[r²SCAN+U] V7TiO12 [P1, #1]: incompressibility = 217 GPa
[r2SCAN] Ir2Co [Cm, #8]: N(EF) including spin-orbit coupling = 0.85 per eV per atom, cohesive energy with SOC = 5.79 eV/atom